- rhombohedral HgZnTe2 in R3m, (11-20)-oriented surface, slab thickness = 6.7 Å: DFT (PBEsol) mean distance to the nearest neighbour 2.643 Å, distance between the film's outermost nuclei 5.008 Å, shortest distance between two atoms 2.584 Å
- trigonal ScCu2GaO4 in P-3m1, (11-20)-oriented surface, slab thickness = 6.2 Å: r2SCAN meta-GGA electron affinity 3.16 eV
- hexagonal silicon carbide in P-6m2, (11-20)-oriented surface, slab thickness = 10.8 Å: HSE03 calculated smallest direct gap 1.702 eV [observed: bulk SiC (cubic, F-43m): smallest direct gap = 6.0 eV (300 K)]
- tetragonal Ge5C in I-4m2: DFT (PBE) density of states within about 0.2 eV of the Fermi level 0.111 states/eV per atom
- BiSbBr6 in R3, sheet, 3 layers: r²SCAN+rVV10 ionization potential 6.91 eV
- rhombohedral InAlGa2O6 in R3: SevenNet-l3i5 (machine-learned potential) bulk modulus 187 GPa
- SrCu2S2 in I4/mmm: PBE0 calculated widest gap near the Fermi level 2.712 eV, calculated gap between filled and empty levels 2.712 eV
- monoclinic ScGaO3 in C2/m, substitutional nitrogen on the oxygen site (next to 1 Ga and 2 Sc), 16.7% N-doped: DFT (PBEsol) lattice constant a 12.73 Å, lattice constant b 3.183 Å, lattice constant c 6.029 Å, mean distance from the doped site to its 3 nearest neighbours 2.038 Å, change in volume per atom 1.953 %
- trigonal Zn2SSe in P3m1, (11-20)-oriented surface, slab thickness = 7.9 Å: PET-OMAD-S (machine-learned potential) surface energy 0.37 J/m²
- Sc2GaAlN4 in Cm: DFT (PBE) static permittivity 63.9
- tetragonal Al2AsSb in P-4m2, substitutional germanium on the arsenic site, 1 of 8 replaced: DFT (PBEsol) lattice constant a 4.180 Å, lattice constant c 5.937 Å, mean distance from the doped site to its 4 nearest neighbours 2.472 Å, change in volume per atom 0.155 %
- hcp zinc in P6_3/mmc, (0001)-oriented surface, slab thickness = 7.4 Å: MS2 density of states within about 0.2 eV of the Fermi level 0.188 states/eV per atom